amorphous SiO2 with 4.1 OH per nm², band of the Si-O stretch of OH bonded to Si (the higher in wavenumber of 2 such; 2 modes per cell) at the reacting site before the step O-H* + O-Hf(C5H5)(NMe2)2* → (O)2Hf(C5H5)(NMe2)* + HNMe2 (earlier: HfCp(NMe2)3 binds at O-H and loses NMe2 as HNMe2), 1.5 nm² cell; rev-vdW-DF2 (remark: not checked against measurements; one small patch, and a learned potential made the glass); infrared band strength per cell for out-of-plane polarisation: 300 km/mol
amorphous InGaZnO4 with 6.9 OH per nm², band of the Al-O stretch of OH bonded to Al (mixed with the Al-O stretch of O bonded to Al, Ga and Zn; the higher in wavenumber of 2 such; one mode per cell) at the reacting site after the step O-AlMe(OiPr)* + H2O → O-Al(OH)(OiPr)* + CH4 (earlier: AlMe2(OiPr) monomer binds at O-H and loses Me as CH4), 1.2 nm² cell; r2SCAN+rVV10 (remark: not checked against measurements; one small patch, and a learned potential made the glass; the product may have lower forms); infrared band strength per cell for out-of-plane polarisation: 120 km/mol
β-Si3N4(0001) with 6.0 NH2 and 6.0 NH per nm², band of the rock of CH3 bonded to N (the 3rd highest in wavenumber of 3 such; 2 modes per cell) at the reacting site after the step N-Hf(NH2)(NMe2)2* + NH3 → N-Hf(NH2)2(NMe2)* + HNMe2 (earlier: Hf(NMe2)4 binds at N-H and loses NMe2 as HNMe2, then NH3 replaces the grafted group's NMe2 with NH2, releasing HNMe2), 1.5 nm² cell; PBEsol (remark: not checked against measurements; another conformer than in r2SCAN+rVV10; the product may have lower forms); infrared band strength per cell for out-of-plane polarisation: 0.1 km/mol
4H-SiC(0001) with one Si–OH bond at every outermost Si atom, band of the antisymmetric C-H stretch of CH3 bonded to N (the higher in wavenumber of 2 such; 4 modes per cell) at the reacting site after the step O-H* + Hf(NMe2)4 → O-Hf(NMe2)3* + HNMe2, computational cell 1.0 nm² in area; r2SCAN+rVV10 (remark: not checked against measurements; an idealized termination; the product may have lower forms); infrared band strength per cell for out-of-plane polarisation: 8.3 km/mol
hydroxylated α-Al₂O₃(0001) (15.3 bridging OH/nm²), band of the antisymmetric Al-O stretch of OH bonded to two Al (one mode per cell) at the reacting site after the step O-H* + O-HfCl3* → (O)2HfCl2* + HCl (earlier: HfCl4 binds at O-H and loses Cl as HCl), computational cell 1.4 nm² in area; PBEsol (remark: not checked against measurements; the product may have lower forms; less sure, as it couples to atoms that were held); infrared band strength per cell for out-of-plane polarisation: 5.2 km/mol
clean (111) surface of iridium, band of the bend of SiH bonded to three Ir (the lower in wavenumber of 2 such; one mode per cell) at the reacting site after the step SiH2Cl* → SiH2* + Cl* (earlier: SiH2Cl2 dissociates at its bond to Cl), computational cell 1.0 nm² in area; PBEsol (remark: not checked against measurements; one H had left the Si atom beforehand, which the equation doesn't show; the product may have lower forms); infrared band strength per cell for out-of-plane polarisation: 0.0 km/mol
bare β-Ga2O3(010), band of the antisymmetric deformation of CH3 bonded to Si (mixed with the umbrella of CH3 bonded to N; 6 modes per cell) at the reacting site after the step SiMe3(NMe2) → SiMe3* + NMe2*, 1.4 nm² cell; rev-vdW-DF2 (remark: not checked against measurements; the product may have lower forms); infrared band strength per cell for out-of-plane polarisation: 7.0 km/mol
otherwise adsorbate-free Si(001)(2×1), band of the antisymmetric Ge-Si stretch of SiH bonded to two Ge and Si (mixed with the motion of the slab's own bonds; one mode per cell) at the reacting site after the step SiH2* → SiH* + H* (bridging neighbouring atoms of two dimers in one row (Ge and Ge)), computational cell 2.4 nm² in area; PBEsol (remark: not checked against measurements; the product may have lower forms); infrared band strength per cell for out-of-plane polarisation: 0.1 km/mol
clean (110) surface of molybdenum, band of the C-C stretch of C bonded to three C and Ru (mixed with the antisymmetric deformation of CH3 bonded to C; one mode per cell) at the reacting site after the step Ru(dmbd)(CO)3 → Ru(dmbd)(CO)2* + CO* (dmbd = 2,3-dimethylbutadiene), computational cell 1.1 nm² in area; r2SCAN+rVV10 (remark: not checked against measurements; the product may have lower forms); infrared band strength per cell for out-of-plane polarisation: 5.9 km/mol
clean (110) surface of copper, band of the umbrella of CH3 bonded to N (mixed with the antisymmetric deformation of CH3 bonded to Si; 2 modes per cell) at the reacting site after the step SiMe3(NMe2) → SiMe3* + NMe2*, computational cell 1.1 nm² in area; PBEsol (remark: not checked against measurements; the product may have lower forms); infrared band strength per cell for out-of-plane polarisation: 0.4 km/mol
clean (111) surface of rhodium, band of the C-H stretch of CH3 bonded to N (the lower in wavenumber of 2 such; 2 modes per cell) at the reacting site before the step NMe2* + H* → HNMe2 (earlier: HNMe2 dissociates at a bond to H), computational cell 1.0 nm² in area; rev-vdW-DF2 (remark: not checked against measurements); infrared band strength per cell for out-of-plane polarisation: 3.2 km/mol
hydroxylated hexagonal La₂O₃(0001) at a coverage of 10.0 OH per nm², band of the bend of OH bonded to two La (mixed with the bend of OH bonded to three La; one mode per cell) at the reacting site after the step O-H* + MoO2Cl2 → O-MoO2Cl* + HCl, computational cell 1.2 nm² in area; rev-vdW-DF2 (remark: not checked against measurements; one of several forms of this termination; the product may have lower forms; less sure, as it couples to atoms that were held); infrared band strength per cell for out-of-plane polarisation: 1.5 km/mol
NH₂/H-terminated GaN(101̄0) (one NH₂ on each surface Ga, one H on each surface N), band of the rock of NH2 bonded to Ga (4 modes per cell) at the reacting site before the step N-H* + HfCl4 → N-HfCl3* + HCl, computational cell 1.0 nm² in area; PBEsol (remark: not checked against measurements); infrared band strength per cell for out-of-plane polarisation: 1.2 km/mol
hydroxylated monoclinic HfO2(-111), with 2.3 terminal OH and 2.3 bridging OH per nm², band of the O-H stretch of OH bonded to Hf (one mode per cell) at the reacting site before the step O-H* + MoO2Cl2 → O-MoO2Cl* + HCl, 1.3 nm² cell; PBEsol (remark: not checked against measurements); infrared band strength per cell for out-of-plane polarisation: 10 km/mol
OH/H-terminated GaAs(110) (one OH on each surface Ga, one H on each surface As), band of the torsion of OH bonded to Ga (mixed with the skeletal bend at Mo bonded to Cl and three O; the 3rd highest in wavenumber of 3 such; one mode per cell) at the reacting site after the step O-H* + MoO2Cl2 → O-MoO2Cl* + HCl, computational cell 1.4 nm² in area; PBEsol (remark: not checked against measurements; the product may have lower forms; less sure, as it couples to atoms that were held; rough, from few k-points); IR band intensity per simulation cell (sum over both field directions parallel to the surface): 100 km/mol
clean Si₀.₅Ge₀.₅(001) with the 2×1 reconstruction, band of the antisymmetric deformation of CH3 bonded to Si (2 modes per cell) at the reacting site after the step SiH3CH3(g) → SiH2CH3* + H* (at the two atoms of one dimer (bare Si and bare Si)), computational cell 2.5 nm² in area; r2SCAN+rVV10 (remark: not checked against measurements; the product may have lower forms); infrared band strength per cell for out-of-plane polarisation: 3.4 km/mol